Computed values

| compound | system | method | remark | isotropic ¹³C hyperfine coupling a [MHz] | axial ¹³C hyperfine coupling b (A∥ = a + 2b) [MHz] | net spin on the atom (in its Voronoi cell) [electrons] |
|---|---|---|---|---|---|---|
| 4H-SiC | O–O defect pair (OC–OC), 4H polytype, charge +1, spin 1/2, on the hexagonal site of C and the hexagonal site of C, about C1 symmetry, nucleus: C with 4 Si at 1.87 to 1.89 Å, 1.87 Å from the atom with the most spin | DD-PBE0 on HSE06 geometries | this charge is never the stable one | 33.4 | 5.57 | 0.065 |